Computed values

rubidium potassium bismuth selenide (RbK2BiSe3) in #198, H_i center | r2SCAN+rVV10, against HSE06's band edges | depth ΔE of the deepest defect level from the closer of Ec and Ev: 1.39 eV | donor depth below Ec: 1.39 eV | acceptor ionization energy: 2.04 eV
Li2Ca2MgSn2Te6 in #160, H_i center | r2SCAN+rVV10, against HSE06's band edges | depth ΔE of the deepest defect level from the closer of Ec and Ev: 0.34 eV | donor depth below Ec: 0.88 eV | acceptor ionization energy: 0.34 eV | ΔE_form(H_i, q = +1) at the VBM: 1.32 eV